At the HSE06 on r²SCAN+rVV10 geometries level, ZB AlN containing 4.17% beryllium and 4.17% titanium (cation basis) (cell and ions relaxed to zero stress, single Al44Be2Ti2N48 SQS cell) (remark: this method missed its lab check) shows a computed band gap (counting any defect levels) of 3.76 eV.

At the HSE06 on r²SCAN+rVV10 geometries level, Hf0.75Zr0.25O2:Ge (Pca2₁, Ge on 6.25% of cation sites) (cell and ions relaxed to zero stress, single Hf23Zr7Ge2O64 SQS cell) (remark: not checked against measurements) shows a computed band gap (counting any defect levels) of 5.61 eV.

According to HSE06 on r²SCAN+rVV10 geometries, (Mg, W)-codoped w-GaN with Mg on 6.25% and W on 2.08% of cation sites (0 GPa, one Ga44Mg3WN48 quasirandom supercell, spatially uniform +P to −P switching through P6_3/mmc) has a computed band gap (at the transition state) of 2.40 eV.

At the DFT-r2SCAN level, co-substituted antipolar Pbca-Hf0.5Zr0.5O2 with Sc at a cation fraction of 3.12% and H at an anion fraction of 1.56% (cell and ions relaxed to zero stress, single Zr16Hf15ScO63H SQS cell) (remark: not checked against measurements) shows a computed band gap (counting any defect levels) of 4.47 eV.

According to HSE06 on r²SCAN+rVV10 geometries, Ruddlesden-Popper Sr5Ti4O13 with 1 Pb for Sr in 2 formula units (stress-free, space group P1) (remark: not checked against measurements) has a computed band gap of 2.59 eV.

At the HSE06 on r²SCAN+rVV10 geometries level, polar orthorhombic (Pca21) HfO2 with Nd on 6.25% of the cation sites and compensating vacancies on 1.56% of the O sites ((111) film at 0% biaxial strain, one quasi-random Hf30Nd2O63 cell, uniform polarization reversal with the polar and spacer layers swapping roles) (remark: 4f levels left out) shows a computed band gap (at the transition state) of 5.30 eV.

At the HSE06 on r²SCAN+rVV10 geometries level, an α-In2Se3-type monolayer of AlInSSe2 (Se-Al-S-In-Se from the bottom) (relaxed from a polar start, fourfold metal below and sixfold above) (remark: not checked against measurements) shows a computed band gap of 1.95 eV.

At the DFT-PBEsol level, an anatase cell of 16 TiO2 units with 1 Y and 1 P occupying Ti positions (min-energy config. found, stress = 0, SG Pm) (remark: not checked against measurements) shows a computed band gap of 2.13 eV.

At the r²SCAN+rVV10 level, zinc blende AlN with Li on 4.17% of the cation sites and Ta on 4.17% of the cation sites (stress-free, one quasi-random Al44Li2Ta2N48 cell) (remark: the same calculation in HSE06 missed its lab check) shows a computed band gap (counting any defect levels) of 1.21 eV.

According to HSE06 on r²SCAN+rVV10 geometries, polar orthorhombic (Pca21) HfO2 with Ca on 6.25% of the cation sites and Nb on 12.5% of the cation sites (stress-free, one quasi-random Hf26Nb4Ca2O64 cell, uniform polarization reversal with oxygen crossing the cation planes, through Pbcm) has a computed band gap (at the transition state) of 4.23 eV.

According to HSE06 on r²SCAN+rVV10 geometries, (Ca, Hf)-codoped w-AlN with Ca on 16.7% and Hf on 16.7% of cation sites ((0001) epitaxial film, -1% biaxial strain, alloy modeled by one Al32Ca8Hf8N48 SQS, polarization reversal of 48 formula units along the lowest path found without constraints) has a computed band gap (at the transition state) of 2.96 eV.

According to HSE06 on r²SCAN+rVV10 geometries, AbbA–CaaC–AccA–CaaC-stacked 4L GaS (registry given bottom first, anions in caps) (remark: not checked against measurements) has a computed band gap of 2.54 eV.

At the HSE06 on r²SCAN+rVV10 geometries level, polar orthorhombic (Pca21) Hf0.5Zr0.5O2 with Tb on 6.25% of the cation sites and compensating vacancies on 1.56% of the O sites (stress-free, one quasi-random Hf15Zr15Tb2O63 cell) (remark: not checked against measurements; 4f levels left out) shows a computed band gap (counting any defect levels) of 4.87 eV.

According to r²SCAN+rVV10, TiO2 in the rutile structure with Ti partially replaced by In and P (1 and 1, respectively, in 16 formula units) (most stable configuration found, cell and ions fully relaxed, Cm symmetry) (remark: not checked against measurements) has a computed band gap of 2.19 eV.

At the DFT-PBEsol level, Pca2₁ Hf0.5Zr0.5O2 with 12.5% Al on cation sites, compensated by vacancies on 3.12% of O sites (epitaxially strained to the (001) plane of the polar phase at 0% biaxial strain, in its own lowest-energy orientation, single Hf14Zr14Al4O62 SQS) (remark: not checked against measurements; the best-oriented polar phase is strongly distorted) shows a computed band gap (counting any defect levels) of 3.35 eV.

According to HSE06 on r²SCAN+rVV10 geometries, (Zn, Ti)-codoped w-GaN with Zn on 16.7% and Ti on 16.7% of cation sites ((0001) epitaxial film, -2% biaxial strain, alloy modeled by one Ga32Zn8Ti8N48 SQS) (remark: this method missed its lab check) has a computed band gap (counting any defect levels) of 2.33 eV.